r2SCAN+rVV10 run on KGe2Se4 (Cm) finished: electron mass 9° off the c-axis = 0.41 mₑ, electron mass in a direction 9° away from the perpendicular to the b–c plane = 0.51 mₑ, b-axis electron effective mass = 1.1 mₑ
r2SCAN+U run on lithium nickel titanium oxide (Li2NiTiO4) (P2/m) finished: b-axis electron effective mass = 0.79 mₑ, effective mass of electrons in the [101] direction = 3.2 mₑ
r²SCAN run on PdRb2Cl2F4 (I4/mmm) finished: electron effective mass in the ab plane = 2.6 mₑ, conduction-band effective mass along c = 0.32 mₑ
r2SCAN+rVV10 run on C12H13BrO2 (C2) finished: b-axis electron effective mass = 1.8 mₑ, electron m* (∥ a) = 2.8 mₑ
r2SCAN+rVV10 run on thallium erbium tin chloride (TlErSnCl6) (P312) finished: electron effective mass in the ab plane = 1.6 mₑ, conduction-band effective mass along c = 1.6 mₑ
r2SCAN+rVV10 run on mercury(II) sulfide (Fddd) finished: b-axis electron effective mass = 0.13 mₑ, electron m* (∥ a) = 0.18 mₑ, conduction-band effective mass along c = 0.25 mₑ; vs lab value: HgS (β, F-43m): electron mass 0.028 m_e
r2SCAN+rVV10 run on Cs3LaDy2Se6 (C2/m) finished: b-axis electron effective mass = 0.47 mₑ, electron effective mass in a direction tilted 4 degrees from the a axis = 0.48 mₑ, me* (4° from c*) = 0.58 mₑ
r2SCAN+rVV10 run on C24H24BN (I-42m) finished: electron effective mass in the ab plane = 3.4 mₑ, conduction-band effective mass along c = 2.8 mₑ
r²SCAN run on SnPO4 (P2_1/c) finished: electron effective mass perpendicular to the bc plane = 0.94 mₑ, conduction-band effective mass along c = 1.5 mₑ, b-axis electron effective mass = 6.7 mₑ
r²SCAN run on Na2BeS2 (Ibam) finished: electron m* (∥ a) = 0.32 mₑ, b-axis electron effective mass = 0.35 mₑ, conduction-band effective mass along c = 0.36 mₑ
r²SCAN run on HfNa2GeSe4 (P2/m) finished: b-axis electron effective mass = 0.24 mₑ, effective mass of electrons in the [101] direction = 1.1 mₑ
r²SCAN run on GaNa3B4O9 (P2_1/m) finished: effective mass mn* for electrons 13° away from [101] = 0.56 mₑ, b-axis electron effective mass = 0.57 mₑ, effective mass mn* for electrons 8° away from [10−1] = 0.69 mₑ